Computed values

YAG (Y3Al5O12) [Ia-3d], In on Y's site
functional: r2SCAN with HSE06 band edges + a polaron self-interaction correction
remark: the host's gap may be too narrow
transition level above valence band (+1/0): 0.95 eV
transition level below conduction band (+1/0): 5.31 eV

1T-ZrS2 (monolayer, free-standing), defect: Zr adatom
functional: r2SCAN+rVV10+SOC
remark: such values missed their lab check
transition level above valence band (0/-1): 1.37 eV
transition level below conduction band (0/-1): 0.13 eV
transition level relative to the vacuum level (0/-1): -5.39 eV
transition level above valence band (-1/-2): 1.70 eV
transition level below conduction band (-1/-2): -0.21 eV
transition level relative to the vacuum level (-1/-2): -5.05 eV

nitrogen substituting for oxygen in amorphous indium gallium zinc oxide (In:Ga:Zn = 2:1:3), at an O site originally bonded to Ga at 1.78 Å, Zn at 1.88 Å, Zn at 1.97 Å
functional: hybrid DFT (HSE06)
remark: a learned potential made the glass; not checked against measurements, and a related check on crystals missed; one site in one model
transition level above valence band (+1/-1): 1.91 eV

tetragonal hafnia, Ta in an interstitial position
functional: DD-RSH-CAM
remark: a lower state may be missing; spin-orbit coupling matters here, and is left out; less sure for a partly filled d or f shell; a charge may not be stable; this method missed its lab check
transition level above valence band (+3/+2): 4.64 eV
transition level below conduction band (+3/+2): 2.68 eV
transition level above valence band (+2/+1): 4.65 eV
transition level below conduction band (+2/+1): 2.67 eV

molybdenite (molybdenum disulphide) [P63/mmc, hexagonal], P in an interstitial position
functional: DD-RSH-CAM
remark: a lower state may be missing; this method missed its lab check
transition level above valence band (0/-1): 0.19 eV
transition level below conduction band (0/-1): 1.27 eV

Nb_Hf in free-standing monolayer 1T-HfS2
functional: dielectric-dependent range-separated hybrid r2SCAN
remark: such values missed their lab check
transition level above valence band (-1/-2): 2.88 eV
transition level below conduction band (-1/-2): 0.18 eV
transition level relative to the vacuum level (-1/-2): -4.62 eV

gallium antimonide, H substituting for Sb
functional: r2SCAN+rVV10 with HSE06 band edges
remark: an unsure finite-size correction; spin-orbit coupling matters here, and is left out
transition level above valence band (0/-2): 0.37 eV
transition level below conduction band (0/-2): 0.51 eV

N on O's site in amorphous In-Zn oxide (In:Zn = 1:1), at an O site originally bonded to Zn at 1.96 Å, In at 2.09 Å, In at 2.14 Å, Zn at 2.22 Å
functional: DFT (r2SCAN)
remark: a learned potential made the glass; not checked against measurements, and a related check on crystals missed; one site in one model; includes a lasting rearrangement of the glass; in a larger cell the conduction band may take its electrons
transition level above valence band (+1/-1): 0.94 eV

zinc-blende CdS [F-43m], Hf on Cd's site
functional: HSE06 + a hydrogenic model with r2SCAN's band mass
remark: spin-orbit coupling matters here, and is left out; less sure for a partly filled d or f shell
transition level above valence band (+2/+1): 2.00 eV
transition level below conduction band (+2/+1): 0.11 eV
transition level above valence band (+1/0): 2.08 eV
transition level below conduction band (+1/0): 0.03 eV

4H-SiC [P63mc], Gd on C's site, on the 2a site with 4 Si neighbours at a mean 1.89 Å
functional: G₀W₀@r2SCAN + r2SCAN relaxation energies
remark: the host's gap may be too narrow; not converged with the cell's size; not checked against measurements; 4f levels left out
transition level above valence band (+2/+1): 2.05 eV

beta-silicon nitride [P63/m, hexagonal], Hg substituting for Si, net spin 1 μB at charge -3 and 0 μB at charge -4
functional: HISS
remark: it has rearranged away from the named sites; one charge is never the lowest (negative U); an unsure charge correction; this method missed its lab check
transition level above valence band (-3/-4): 5.55 eV
transition level below conduction band (-3/-4): 1.07 eV

substitutional N on the O site in amorphous In-Zn-O (In:Zn = 1:5), at an O site originally bonded to Zn at 2.02 Å, Zn at 2.04 Å, Zn at 2.05 Å, In at 2.30 Å
functional: hybrid DFT (HSE06)
remark: a learned potential made the glass; not checked against measurements, and a related check on crystals missed; one site in one model
transition level above valence band (+1/-1): 1.45 eV

carbon [Fd-3m, cubic], Hg substitutional, in its lowest form at each charge
functional: DFT (r2SCAN)
remark: the spin is unsure
transition level above valence band (0/-1): 2.35 eV
pressure coefficient of the transition level's height above the valence band (0/-1): 3 meV/GPa
pressure coefficient of the transition level's depth below the conduction band (0/-1): 2 meV/GPa

zinc-blende GaP [F-43m], W on Ga's site
functional: hybrid DFT (HSE06)
remark: spin-orbit coupling matters here, and is left out; less sure for a partly filled d or f shell
transition level above valence band (+1/0): 1.03 eV
transition level below conduction band (+1/0): 1.23 eV
transition level above valence band (0/-1): 1.52 eV
transition level below conduction band (0/-1): 0.74 eV

trigonal tellurium [P3121, trigonal], Ni in an interstitial position
functional: r2SCAN+rVV10 with HSE06 band edges
remark: an unsure finite-size correction; a lower state may be missing; spin-orbit coupling matters here, and is left out; less sure for a partly filled d or f shell; this method missed its lab check
transition level above valence band (+1/0): 0.14 eV
transition level below conduction band (+1/0): 0.47 eV

alpha-aluminum oxide [R-3c, rhombohedral], C substituting for O
functional: G₀W₀@r2SCAN + r2SCAN relaxation energies
remark: the host's gap may be too narrow; not converged with the cell's size; not checked against measurements
transition level above valence band (-1/-2): 6.50 eV

Co_Pt in free-standing monolayer 1T-PtS2
functional: hybrid DFT (HSE06)
remark: the defect holds the carrier little better than the perfect sheet does; such values missed their lab check
transition level above valence band (+1/0): -0.29 eV
transition level below conduction band (+1/0): 2.98 eV
transition level relative to the vacuum level (+1/0): -7.30 eV

diamond cubic Si [Fd-3m], C on Si's site next to Zn on Si's site, net spin 2 μB at charge 0 and 1 μB at charge -1
functional: DD-r2SCAN
remark: the spin is unsure
transition level above valence band (0/-1): 0.33 eV
transition level below conduction band (0/-1): 0.82 eV

Ge4Se3S [P-1], B on S's site, an ordered alloy
functional: G₀W₀@r2SCAN + r2SCAN+rVV10 relaxation energies
remark: not converged with the cell's size; not checked against measurements
transition level above valence band (+1/-1): 0.38 eV
transition level above valence band (-1/-2): 0.84 eV
transition level above valence band (-2/-3): 1.09 eV

sinoite (disilicon dinitride oxide), Se substituting for N
functional: r2SCAN with HSE06 band edges
remark: the host's gap may be too narrow; the carriers probably lie mostly on the host's atoms; this method missed its lab check
transition level above valence band (+1/-1): 4.34 eV
transition level below conduction band (+1/-1): 2.27 eV

aluminum nitride, C substituting for N, net spin 1 μB at charge 0 and 0 μB at charge -1
functional: DFT (r2SCAN)
remark: this level is far from its measurements; this method missed its lab check
transition level above valence band (0/-1): 1.21 eV
transition level below conduction band (0/-1): 3.69 eV

cubic scandia [Ia-3, cubic], C substituting for Sc, on the 24d site with 6 O neighbours at a mean 2.12 Å
functional: r2SCAN with HSE06 band edges
remark: the host's gap may be too narrow; this method missed its lab check
transition level above valence band (+1/-1): 4.06 eV
transition level below conduction band (+1/-1): 1.63 eV

GeSi3 [P-4m2], Pt on Si's site, an ordered alloy, on the 1c site with 4 Si neighbours at a mean 2.36 Å
functional: DD-RSH-CAM
remark: spin-orbit coupling matters here, and is left out; less sure for a partly filled d or f shell; this method missed its lab check
transition level above valence band (+1/0): 0.22 eV
transition level below conduction band (+1/0): 0.68 eV
transition level above valence band (0/-1): 0.69 eV
transition level below conduction band (0/-1): 0.21 eV

an adatom of Si on free-standing monolayer 2H-WS2
functional: dielectric-dependent range-separated hybrid r2SCAN
remark: such values missed their lab check
transition level above valence band (0/-1): 2.95 eV
transition level below conduction band (0/-1): -0.03 eV
transition level relative to the vacuum level (0/-1): -3.48 eV

germanium, Se substitutional, net spin 1 μB at charge +1 and 0 μB at charge 0
functional: DD-r2SCAN
transition level above valence band (+1/0): 0.49 eV
transition level below conduction band (+1/0): 0.21 eV
measured: Ge (Fd-3m): defect level below the conduction band 0.28 eV (for Se, 300 K, donor)

quartz (silica) [P3221, trigonal], Ga substituting for Si, net spin 2 μB at charge +1 and 1 μB at charge 0, in a metastable form at charge 0
functional: DFT (r2SCAN)
remark: one charge would lose its carrier to a band; this method missed its lab check
transition level above valence band (+1/0): -0.18 eV
transition level below conduction band (+1/0): 6.79 eV

H adatom on freestanding monolayer buckled arsenene
functional: dielectric-dependent range-separated hybrid r2SCAN
remark: such values missed their lab check
transition level above valence band (+1/0): 1.28 eV
transition level below conduction band (+1/0): 1.81 eV
transition level relative to the vacuum level (+1/0): -5.02 eV
transition level above valence band (0/-1): 2.15 eV
transition level below conduction band (0/-1): 0.94 eV
transition level relative to the vacuum level (0/-1): -4.15 eV

HZO [Cmmm, orthorhombic], P substituting for Hf
functional: hybrid DFT (HSE06)
remark: the host's gap may be too narrow; this method missed its lab check
transition level above valence band (+1/-1): 3.54 eV
transition level below conduction band (+1/-1): 1.78 eV

Sn on Se's site in free-standing monolayer 1T-PtSe2
functional: dielectric-dependent range-separated hybrid r2SCAN
remark: an unsure charge correction; a charge is only barely stable; such values missed their lab check
transition level above valence band (-1/-2): 2.38 eV
transition level below conduction band (-1/-2): 0.10 eV
transition level relative to the vacuum level (-1/-2): -4.06 eV

Mo-site Mn paired with a neighbouring Te vacancy in free-standing ML 2H-MoTe2
functional: r2SCAN+rVV10+SOC
remark: such values missed their lab check
transition level above valence band (+1/0): 0.00 eV
transition level below conduction band (+1/0): 1.04 eV
transition level relative to the vacuum level (+1/0): -4.95 eV
transition level above valence band (0/-1): 0.48 eV
transition level below conduction band (0/-1): 0.56 eV
transition level relative to the vacuum level (0/-1): -4.46 eV

ferroelectric LiNbO3 [R3c], Ru on Nb's site
functional: hybrid DFT (HSE06)
remark: less sure for a partly filled d or f shell; the host's gap is unsure
transition level above valence band (+3/+2): 0.82 eV
transition level below conduction band (+3/+2): 4.41 eV
transition level above valence band (+2/+1): 1.16 eV
transition level below conduction band (+2/+1): 4.07 eV
transition level above valence band (+1/0): 1.48 eV
transition level below conduction band (+1/0): 3.75 eV

orthorhombic tantalum(V) nitride, Ni substituting for Ta, on the 8f site with 6 N neighbours at a mean 2.09 Å
functional: DD-RSH-CAM + a hydrogenic model with r2SCAN's band mass
remark: less sure for a partly filled d or f shell; this method missed its lab check
transition level above valence band (0/-1): 0.00 eV
transition level below conduction band (0/-1): 2.30 eV